Simulation summary

According to rev-vdW-DF2, the reaction SiH2SiH2* → 2 SiH2* on Ni-terminated δ-Ni2Si(100) (axes b < a < c) precovered with 2.9 PF3 per nm² (1.05 nm² cell) (remark: not checked against measurements; the layer rearranges into a higher form than its reference, and a lower one may exist) has a reaction energy with each species adsorbed separately of 0.18 eV.
At the r2SCAN+rVV10//rev-vdW-DF2 level, C2H2(ads) → CHC(ads) + H(ads) on Al-terminated Ni2Al3(10-11) (remark: not checked against measurements) shows a reaction energy with each species adsorbed separately of 0.63 eV.